Computed values

* SrSnP [P4/nmm]: r²SCAN+rVV10 Sn–P nearest-neighbor distance 2.46 Å, Sr–P nearest-neighbor distance 3.05 Å